DFT results

Formula	Space group	Method	Remark	Formation enthalpy [eV atom⁻¹]
ZnPb$_3$S$_4$	C2/m	HSE06	doubtful: it relaxed to a cell whose proportions differ from the given one's by over 8%	-0.56
InSbS$_4$	I$\bar{4}$	PBEsol+D3(BJ)	doubtful: it includes the strain energy of another functional's geometry	-0.28
AgCuSc2S4	I-42m	PET-OMAD-S (machine-learned potential)	-	-1.15
Pt5Ge	C2/m	MACE-MPA-0 (machine-learned potential)	-	-0.17
Mg$_2$AgZnHg$_2$	C2/m	r²SCAN	-	-0.05
In2GaN3	Imm2	vdW-DF3-opt2	-	-0.18
Ba$_2$SrLu$_4$O$_9$	R3	PBEsol+D3(BJ)	-	-3.50
WIr$_2$Cu	I4/mmm	r2SCAN+rVV10	-	-0.18
InAl$_3$SbAs$_3$	P3m1	PET-OMAD-S (machine-learned potential)	-	-0.26
SrCaSn$_2$Te$_3$S	Pm	PET-OMat-S (machine-learned potential)	-	-1.00
MnGe4	Im-3m	PBEsol	-	0.14
Rh4SiP	R-3m	PET-OMat-S (machine-learned potential)	-	-0.75
Ta$_5$Sn	Cmmm	r²SCAN	-	-0.04
Y$_2$CN$_2$O$_2$	P6$_3$/mmc	mBEEF	doubtful: it includes the strain energy of another functional's geometry	-2.46
ScWN$_3$	Pm	RPA@r2SCAN	doubtful: it includes the strain energy of another functional's geometry	-0.92
B5NAs4	Imm2	PBEsol	-	0.00
TiCuZnSn	Pmmm	PBEsol	-	-0.24
AgPbTeF	P4/nmm	PBEsol	-	-0.96
CaS$_2$	C2/c	PBEsol	-	-1.42
Nb4C3N	P4/mmm	rSCAN	doubtful: it includes the strain energy of another functional's geometry	-0.83
Co$_5$Ir	C2/m	rVV10	doubtful: it includes the strain energy of another functional's geometry	0.08
Cs$_4$Sn$_3$PbSb$_4$	P3m1	HSE06	-	-0.37
ZrNbB$_4$	Immm	PBEsol	-	-0.94
Hf$_2$PdAl$_3$	R$\bar{3}$m	r2SCAN+D3(BJ)	-	-0.69
Ti2NiAu	P4mm	SevenNet-0 (machine-learned potential)	-	-0.40
ScCd$_2$BiO$_6$	R3	PBEsol	-	-1.66
In$_4$PAsSb$_2$	I$\bar{4}$	PBEsol	-	-0.12
Ba$_3$CaFe$_2$O$_9$	P$\bar{3}$m1	rMS-RPBEl	doubtful: it includes the strain energy of another functional's geometry	-1.95
cubic perovskite KZnF$_3$	-	PET-MAD-S 1.6 (machine-learned potential)	-	-2.86
MgZrF$_6$	R$\bar{3}$	PET-MAD-S 1.6 (machine-learned potential)	-	-3.99
KNa2Cu3P2	R-3m	WC	doubtful: it includes the strain energy of another functional's geometry	-0.33
La$_6$Al$_3$Ga$_2$Ge	C2	PET-MAD-S 1.6 (machine-learned potential)	-	-0.61